| Crystal | Case | Method | Remark | Log10 of the uptake rate on Mo(110) over that on Ta2O5 (250 °C) | Log10 of the uptake rate on Mo(110) over that on Ta2O5 (400 °C) |
|---|---|---|---|---|---|
| bare Mo(110) versus amorphous Ta2O5 with 4.7 OH per nm² | initial uptake of MoCl5 after the inhibitor pyridine (100 Pa; a full layer wherever it stays), precursor at 10 Pa | transition-state theory on r2SCAN+rVV10 (no better than guessing on published processes) | this method missed its lab check on sticking probabilities; first steps on ideal surfaces, not a film's selectivity; one patch of a glass that a learned potential made; the slab has a lower form; this approach missed its lab check on selectivity; uptake on Mo(110) may be too high; uptake on Ta2O5 may be too high | 0.0 | 0.0 |